First-principles data

Within r2SCAN meta-GGA, W8TiSi [No. 65] is found to have a density ρ of 16.54 g/cc, an E_hull (compound itself excluded from the hull) of 180 meV atom⁻¹, a cohesive energy E_c of 7.30 eV/atom and a N(E_F) of 0.82 per eV per atom. Ta2O5 [No. 139] was studied in r2SCAN+rVV10, where its elastic shear modulus equals 22 GPa and its modulus of elasticity in tension equals 62 GPa. Experiment gives Ta2O5 (phase not stated) a shear modulus of 58 GPa (effective C44 of textured sputtered film, surface acoustic waves) and a Young's modulus of 144 GPa (film, dual ion beam sputtered, after annealing). Zr5Hf2B4N4(0001) surface [No. 166] was studied in r2SCAN meta-GGA, where its workfunction equals 4.58 eV. Hg2Ta3Ti4B12 [No. 164] was studied in r2SCAN meta-GGA, where its density ρ equals 9.71 g/cc, its E_hull (compound itself excluded from the hull) equals 92 meV atom⁻¹, its cohesive energy E_c equals 6.44 eV/atom and its N(E_F) equals 0.26 per eV per atom. AlTc2Ge3 [No. 38] was studied in r2SCAN meta-GGA, where its cell volume per atom equals 14.4 Å³/atom. Within r2SCAN meta-GGA, Al7GaAg4Na4O16(100) surface [No. 1] is found to have an E_surf of 1.26 J m-2. Within r2SCAN meta-GGA, TaWC [P4/nmm] is found to have a magnetization M of 0.00 μB/atom. Ti5Sn2B8 [P-6m2] was studied in r2SCAN meta-GGA, where its density ρ equals 5.66 g/cc, its E_hull (compound itself excluded from the hull) equals 41 meV atom⁻¹, its cohesive energy E_c equals 6.20 eV/atom and its N(E_F) equals 0.18 per eV per atom. Within HSE06 hybrid DFT, Ca2LaTaO6 [Pc] is found to have a calculated min. direct gap of 5.97 eV, a calculated band-gap energy (incl. SOC) of 5.76 eV, a density ρ of 6.04 g/cc and an E_hull (compound itself excluded from the hull) of -10 meV atom⁻¹. Within r2SCAN meta-GGA, TaBaSbO6 [No. 149] is found to have an incompressibility of 94 GPa. AlB2-type MnB2 [No. 191] (face: (0 0 1)) was studied in r2SCAN meta-GGA, where its E_surf of the energetically most favourable (001) termination equals 2.10 J m-2 and its electron work function ϕ of the (001) facet in its energetically favoured termination equals 3.54 eV. Within r2SCAN meta-GGA, Al2W3Si4(13-1) surface [No. 5] is found to have an E_surf of 2.20 J m-2. Within r2SCAN+rVV10, olivine Mg2GeO4 is found to have a formation energy from the elements of -2.60 eV/atom. HgZn2Se3HCl [No. 11] was studied in HSE06+D3, where its calculated min. direct gap equals 2.00 eV, its calculated band-gap energy (incl. SOC) equals 1.94 eV, its density ρ equals 5.58 g/cc and its E_hull (compound itself excluded from the hull) equals 36 meV atom⁻¹. Ni6Ru2Al7Si2 [P-3m1] was studied in r2SCAN meta-GGA, where its formation energy from the elements equals -0.62 eV/atom. Within HSE06+D3, Mo17RuS36 [No. 38] is found to have a magnetization M of 0.00 μB/atom.